Calculated properties

When NaAgGaBO$_4$ (space group I$\bar{4}$) is calculated with HSE06, the calculated bandgap is 3.08 eV. When C$_6$H$_{12}$ (space group P2$_1$/c) is calculated with rVV10, the calculated bandgap is 6.44 eV. We ran HSE06 on Li$_2$PbSnS$_2$Se$_2$ (space group C2) and found that its calculated bandgap is 2.60 eV. When Ba$_2$BiSb$_3$Se$_8$ (space group Cm) is calculated with r²SCAN50, the calculated bandgap is 2.82 eV. When Li$_4$MnPd$_5$ (space group P4/mmm) is calculated with MS-B86bl (remark: not the ground state), the calculated bandgap is 0.00 eV. When C$_3$H$_{20}$N$_4$Se$_{10}$ (space group Fmm2) (using the C$_3$H$_{20}$N$_4$S$_{10}$ cell parameters) is calculated with r²SCAN+rVV10, the calculated bandgap is 1.32 eV. When Ge0.8Si0.2 (alloy, Fd-3m) is measured, the band gap is 0.86 eV (single crystal). We ran PBEsol on SiGe$_4$ (space group R$\bar{3}$m) and found that its calculated bandgap is 0.17 eV. When TiIrCu$_4$ (space group F$\bar{4}$3m) is calculated with HISS, the calculated bandgap is 0.00 eV. We ran AM05 on NiAsO$_2$ (space group P1) (treated as non-magnetic) and found that its calculated bandgap is 0.00 eV. When Ag$_4$Au$_5$Zn (space group P2/m) is calculated with r²SCAN+rVV10, the calculated bandgap is 0.00 eV. When Zr$_4$Ta$_4$SiGe$_3$ (space group Pm) (using the Zr$_4$Mo$_4$SiGe$_3$ cell parameters) is calculated with HISS, the calculated bandgap is 0.00 eV. We ran optB88-vdW on ZrSnPtS$_6$ (space group P$\bar{3}$1c) and found that its calculated bandgap is 1.17 eV. When Sr$_3$Mg$_2$Ag$_2$As$_4$ (space group P$\bar{3}$m1) is calculated with r²SCAN, the calculated bandgap is 0.51 eV. We ran MS-PBEl on BaPt2B2 (space group I4/mmm) and found that its calculated bandgap is 0.00 eV. We ran LDA on CdPbCu4O6 (space group Pmm2, no. 25) and found that its calculated bandgap is 0.00 eV. When Sr3SnH2 (space group Cmcm) is calculated with PBEsol (remark: doubtful: the gap is so narrow that the bands may be crossed or inverted), the calculated bandgap is 0.09 eV.